Simulation summary

Calculations on monocalcium aluminate [P21/c] with HSE06, of the electrons alone, at long wavelengths yield a refractive index of 1.646 and a birefringence of 0.025. When it is measured, the refractive index is 1.643 (at 589 nm, single value) and the size of the birefringence is 0.02 (single crystal, at 589 nm). With r²SCAN, of the electrons alone, at long wavelengths, we obtain for rubidium hexafluoroantimonate [R-3] a refractive index of 1.418 and a birefringence of 0.012. Calculations on BaCa2PN [Cc] with r²SCAN, of the electrons alone, at long wavelengths yield a refractive index of 2.623 and a birefringence of 0.092. With r²SCAN, of the electrons alone, at long wavelengths, we obtain for Cs2LiAsO4 [Cmc21] a refractive index of 1.659 and a birefringence of 0.008. With r²SCAN, of the electrons alone, at long wavelengths, we obtain for TiGeO4 [I-4m2] a refractive index of 2.204 and a birefringence of 0.024. With r²SCAN, of the electrons alone, at long wavelengths, we obtain for Li2ZnSiO4 [Pmn21] a refractive index of 1.691 and a birefringence of 0.067. With r²SCAN, of the electrons alone, at long wavelengths, we obtain for the sodium magnesium cobalt hydride NaMgCoH6 [F-43m] a refractive index of 2.009 and a birefringence of 0.000. With r²SCAN, of the electrons alone, at long wavelengths, we obtain for α-Cs2MoO4 [Pnma] a refractive index of 1.650 and a birefringence of 0.013.